- amorphous Si3N4 with 4.3×10¹⁴ cm⁻² NH2 and 4.3×10¹⁴ cm⁻² NH, reaction [C5H7O2]* + Mo(MeCp)(CO)2(NO) → [C5H7O2]Mo(MeCp)(CO)(NO)* + CO (Mo(MeCp)(CO)2(NO) = dicarbonyl(methylcyclopentadienyl)(nitrosyl)molybdenum) at a full inhibitor layer of acetylacetone (enol) (bound by Hacac + NH2* → C5H7O2* + NH3; 3.4 per nm²), supercell area 1.16 nm², p_gas = 10 Pa: transition-state theory on HSE06-D3(BJ)//r2SCAN+rVV10 (remark: not checked against measurements; from a constrained structure, not a true saddle; its edge-sharing tetrahedra may be unusually reactive; one patch of a glass that a learned potential made; the slab has a lower form; with estimated vibrations) log10 of the net rate per site in s⁻¹, ignoring competing reactions (150 °C) -16.3, log10 of the net rate per site in s⁻¹, ignoring competing reactions (250 °C) -13.5, log10 of the net rate per site in s⁻¹, ignoring competing reactions (350 °C) -11.6